Calculated properties

1. α-cristobalite SiO2(101) with 4.9 single silanols per nm², reaction Mg-O-H* + SiCl4 → Mg-O-SiCl3* + HCl (next cycle's ligand exchange; following O-H* + MgCp2 → O-Mg(C5H5)* + CpH and then O-Mg(C5H5)* + H2O → O-Mg(OH)* + CpH; the grafted Mg is bonded to two O and one OH of the surface), 1.63 nm² cell: transition-state theory on rev-vdW-DF2//r²SCAN+rVV10 (remark: r2SCAN+rVV10 missed its lab check on barriers; a higher saddle may lie on the way; the products lie above the transition state; the starting surface has a lower form; this method's largest rise lies between other states) log10 of the rate constant of crossing the barrier in s⁻¹ (from an intermediate, 100 °C) 9.6, log10 of the rate constant of crossing the barrier in s⁻¹ (from an intermediate, 200 °C) 10.1, log10 of the rate constant of crossing the barrier in s⁻¹ (from an intermediate, 300 °C) 10.4, log10 of the rate constant of crossing the barrier in s⁻¹ (from an intermediate, 400 °C) 10.7